First-principles data

RPBE//rev-vdW-DF2 run on TiI4 adsorbed on Si/Ti-terminated C54-TiSi2(131) (axes a < b < c) (remark: the same calculation in rev-vdW-DF2 missed its lab check on binding energies; some starts fell apart, so it may be short-lived) finished: adsorption free energy in the harmonic approximation at 200 °C and 10 Pa = -0.56 eV, adsorption free energy in the harmonic approximation at 300 °C and 10 Pa = -0.28 eV, adsorption free energy in the harmonic approximation at 400 °C and 10 Pa = 0.00 eV
r²SCAN+rVV10//rev-vdW-DF2 run on Al(CH₃)₂F on Mo(111) (remark: the same calculation in rev-vdW-DF2 missed its lab check on binding energies) finished: adsorption free energy in the harmonic approximation at 200 °C and 10 Pa = -2.15 eV, adsorption free energy in the harmonic approximation at 300 °C and 10 Pa = -1.86 eV, adsorption free energy in the harmonic approximation at 400 °C and 10 Pa = -1.57 eV
optB88-vdW//rev-vdW-DF2 run on MoCl₅ adsorbed on the Si-terminated (101̄1) surface of hexagonal MoSi₂ (remark: the same calculation in rev-vdW-DF2 missed its lab check on binding energies; the surface itself rearranges) finished: adsorption free energy in the harmonic approximation at 200 °C and 10 Pa = -1.48 eV, adsorption free energy in the harmonic approximation at 300 °C and 10 Pa = -1.18 eV, adsorption free energy in the harmonic approximation at 400 °C and 10 Pa = -0.88 eV
rev-vdW-DF2 run on CH₃CH₂OH on Ir(111) (remark: this method missed its lab check on binding energies) finished: adsorption free energy in the harmonic approximation at 200 °C and 10 Pa = 0.45 eV, adsorption free energy in the harmonic approximation at 300 °C and 10 Pa = 0.69 eV, adsorption free energy in the harmonic approximation at 400 °C and 10 Pa = 0.93 eV
rev-vdW-DF2 run on Ru(dmbd)(CO)3 adsorbed on Ru(0001), dmbd: 2,3-dimethylbutadiene (remark: this method missed its lab check on binding energies; a ligand is bound by another atom than usual; some starts fell apart, so it may be short-lived) finished: adsorption free energy in the harmonic approximation at 200 °C and 10 Pa = -2.23 eV, adsorption free energy in the harmonic approximation at 300 °C and 10 Pa = -1.90 eV, adsorption free energy in the harmonic approximation at 400 °C and 10 Pa = -1.57 eV
optB88-vdW//rev-vdW-DF2 run on RhF₅ on Rh(111) (remark: the same calculation in rev-vdW-DF2 missed its lab check on binding energies) finished: adsorption free energy in the harmonic approximation at 200 °C and 10 Pa = -3.41 eV, adsorption free energy in the harmonic approximation at 300 °C and 10 Pa = -3.13 eV, adsorption free energy in the harmonic approximation at 400 °C and 10 Pa = -2.84 eV